First-principles data

compound, symmetry, case, functional, mean QTAIM charge q(O) of 3 atoms 3.5 Å from the centre of the defect [e], atoms-in-molecules (AIM) charge of one oxygen atom 3.6 Å from the defect's center [e], atoms-in-molecules (AIM) charge of one oxygen atom 3.8 Å from the defect's center [e], atoms-in-molecules (AIM) charge of one oxygen atom 3.9 Å from the defect's center [e], atoms-in-molecules (AIM) charge of one hafnium atom 4.0 Å from the defect's center [e]
monoclinic HfO₂, #14, "Sr substitutional on Hf adjacent to a S substitutional on O, defect charge -2, O site with CN = 3, host d(O–Hf) = 2.04–2.14 Å", r²SCAN, -1.35, -1.35, -1.35, -1.30, 2.62